DFT results

At the CAM-B3LYP level, CdCrF₆In in P312, #149 shows a net magnetic moment of 0.33 μB/atom.
According to AM05, CsZnGaF6 in P312 (on the lattice of CsZnAlF6) has a calculated band gap of 5.08 eV.
At the DFT-LDA level, CaF₄Pb in I4₁/amd, #141 shows a mean electron effective mass of 0.96 m_e.
At the r2SCAN+D3(BJ) level, HfSe₄Sn in P3̄m1, #164 ((2+2) SL) shows a mean lattice thermal conductivity at 300 K of 6.511 W/(m K), a lattice thermal conductivity across the c axis at 300 K of 9.358 W/(m K) and a mean lattice thermal conductivity at 300 K with a single isotope of each element of 6.622 W/(m K).
At the HSE06+BSE level, AlN in F-43m shows a refractive index at 589 nm with excitons of 2.263. In experiments on AlN (wurtzite, P63mc), the refractive index is 2.15 (300 K, infrared).
According to HSE06 hybrid DFT, ScAlN2 in R-3m (at 4 GPa) has a calculated smallest direct gap of 3.821 eV.
According to DFT (PBEsol), hexagonal lanthanum oxide in P3̄m1, #164 has a calculated band gap of 3.77 eV. As measured, it has a band gap of 6.0 eV (indirect, approximate).
According to MACE-MPA-0 (machine-learned potential), Al₂BIr₂La in P4/mmm, #123 has a volume of 17.0 Å³/atom.
According to optPBE-vdW, CGe₂Si in Pmm2, #25 ((001) biaxial strain, ε = +1.5%) has a density of states within about 0.2 eV of the Fermi level of 0.230 states/eV per atom and a mean Fermi velocity of 8.556 10⁵ m/s.
At the DFT-LDA level, YCu2Al3 in P6/mmm shows a formation energy of -0.47 eV/atom.
According to DFT (PBEsol), CNNb₂Ti₂ in Pm, #6 (remark: doubtful: it relaxed to a cell whose proportions differ from the given one's by over 8%) has a bulk modulus of 221 GPa.
According to r2SCAN meta-GGA, Cu₄Si in I4̄2m, #121 has a density of states within about 0.2 eV of the Fermi level of 0.153 states/eV per atom, a Drude plasma energy (mean over directions) of 4.005 eV, a Drude plasma energy (in the basal plane) of 3.885 eV, a Drude plasma energy (along c) of 4.235 eV, a resistivity times mean free path, ρλ (mean over directions) of 23.42 10⁻¹⁶ Ω m² and a resistivity times mean free path, ρλ (in the basal plane) of 24.59 10⁻¹⁶ Ω m².